Calculated properties

Task: estimate the the RPA on formation and cohesion (on r2SCAN's orbitals) result for Hf4C3 [R-3m].
Answer: RPA cohesive energy 7.59 eV/atom and energy of formation from the elements within the RPA -0.92 eV/atom